Calculated properties

The reaction O-H* + RuO4 → O-RuO3(OH)* at a full inhibitor layer of methanesulfonic acid (bound by MeSO3H + OH* → CH3SO3* + H2O; 3.4 per nm²), less one molecule per cell, on non-crystalline SiO2 with 4.1 surface OH groups per square nanometer (1.45 nm² surface unit cell, gas-phase pressure of 10 Pa) was studied in transition-state theory on r2SCAN+rVV10 (remark: not checked against measurements; one patch of a glass that a learned potential made; the product can fall back, so it assumes a further step that takes 1 s; the slab has a lower form; with estimated vibrations), where its base-10 logarithm of the per-site net rate in s⁻¹ at 150 °C, assuming no competing reactions equals -19.2, its base-10 logarithm of the per-site net rate in s⁻¹ at 250 °C, assuming no competing reactions equals -17.9 and its base-10 logarithm of the per-site net rate in s⁻¹ at 350 °C, assuming no competing reactions equals -16.9.